bare (111)-oriented rhodium surface, surface Rh atom (bonded to 9 Rh, and to Ti of the adsorbate; 0.1 Å above the adsorbate-free surface's top heavy atom) beside the adsorbed product of the step TiCl4 → TiCl3* + Cl*, coverage 1.01 per nm² by r2SCAN on r2SCAN+rVV10 geometries (remark: the product may have lower forms) -> ground-state partial charge on Rh from Bader analysis -0.30 e, atoms-in-molecules (AIM) charge on Rh with the core vacancy present and its charge counted -0.36 e